Within r2SCAN, tetragonal AlGa₂P₂Sb [I4̄m2] (at the lattice parameters of Ga₂AlP₂As) is found to have a direction-averaged hole mass m_h (harmonic mean) of 0.225 mₑ.
Within r2SCAN, bcc Mo (under an applied pressure of 7.5 GPa) is found to have an electronic density of states near the Fermi level (within about 0.2 eV) of 0.559 states/eV per atom and a mean Fermi speed of 8.453 10⁵ m/s.